Computed values

Crystal  Symmetry  Functional  Result
Sc2HfAs3  #139  r2SCAN meta-GGA  N(EF) including spin-orbit coupling 0.26 per eV per atom
MnBPO4(OH)2  #154  r²SCAN+U  calculated energy band gap 4.75 eV
Pd8PtZn2  C2/m  r2SCAN meta-GGA  electric field gradient (EFG) Vzz at zinc nuclei -0.47 ×10²¹ V/m²; asymmetry parameter of the electric field gradient at Zn 0.27; modulus of the zinc nuclear quadrupole coupling e²Qq/h 1.39 MHz; highest Zn NQR frequency 0.412 MHz
Ni4SiB  #62  r2SCAN meta-GGA  average Bader charge of Ni -0.06 e; average Bader charge of Si 0.48 e; average Bader charge of B -0.22 e
La3AsO6  #36  r2SCAN meta-GGA  5d orbital population per La atom (occupied states) 1.1; occupied La 5d band centre relative to the VBM -2.61 eV; 4f orbital population per La atom (occupied states) 0.2; occupied La 4f band centre relative to the VBM -1.74 eV; 4s orbital population per As atom (occupied states) 1.3; occupied As 4s band centre relative to the VBM -7.17 eV
InCrF4  #15  r²SCAN+U  electric field gradient (EFG) Vzz at indium nuclei -5.27 ×10²¹ V/m²; asymmetry parameter of the electric field gradient at In 0.26; modulus of the indium nuclear quadrupole coupling e²Qq/h 98.4 MHz; highest In NQR frequency 16.3 MHz; electric field gradient (EFG) Vzz at chromium nuclei -4.28 ×10²¹ V/m²; asymmetry parameter of the electric field gradient at Cr 0.04
RbBaNbSe4  #11  r²SCAN+rVV10  ΔE_hull 0.0 meV per atom; atomisation energy per atom 4.47 eV/atom; volumetric mass density 4.45 g/cm³
Y4MgGa3  #123  r2SCAN meta-GGA  free-carrier plasma frequency 3.46 eV; Fermi velocity vF (rms) 4.38 ×10⁵ m/s; λ × ρ0 20.3 ×10⁻¹⁶ Ω m²; ħω_p,min 3.44 eV; maximum Drude plasma frequency 3.51 eV; ρλ product along the best axis 19.7 ×10⁻¹⁶ Ω m²
CaTiF5  #15  r²SCAN+U  elastic stiffness constant C11 173 GPa; elastic stiffness constant C12 18.9 GPa; elastic stiffness constant C13 56.3 GPa; elastic stiffness constant C22 151 GPa; elastic stiffness constant C23 53.1 GPa; elastic stiffness constant C33 118 GPa
PrBO3 (praseodymium orthoborate)  #62  r²SCAN shifted to the HSE06 gap  static refractive index n(0) 1.84; high-frequency dielectric constant ε∞ 3.39; real part of the complex refractive index at 589 nm 1.86; optical birefringence (λ → ∞) 0.071; double refraction for 589 nm light 0.075; constringence 56
BaYAgF6  #163  r2SCAN meta-GGA  conduction-band effective mass 0.65 m_e
VPt6Al  P4/mmm  r2SCAN meta-GGA  fractional change in magnetic moment per fractional change in volume 1.63; incompressibility K 252 GPa
KSr2IrH8  #164  r²SCAN shifted to the HSE06 gap  absorption threshold for vertical transitions at α = 1 μm⁻¹ 3.98 eV; calculated energy difference ΔE (absorption onset minus band gap) 1.10 eV; absorption threshold for vertical transitions at α = 10 μm⁻¹ 4.01 eV; direct absorption coefficient at 589 nm 0.00 per μm; theoretical maximum power conversion efficiency of a 0.5 μm thick solar cell from direct absorption 0.0 %
Ca3Pd2Au  #123  r2SCAN meta-GGA  ρλ along the worst axis 21.6 ×10⁻¹⁶ Ω m²
Ag2In8Sn3  C2/m  r2SCAN meta-GGA  ⟨V_Bader⟩(Ag) 23.1 Å^3; ⟨V_Bader⟩(In) 26.6 Å^3; ⟨V_Bader⟩(Sn) 29.3 Å^3
La2Pd2Cu3  #12  r2SCAN meta-GGA  optical dielectric constant (real part, 633 nm) -5.3; dielectric loss factor ε″ at 633 nm wavelength 15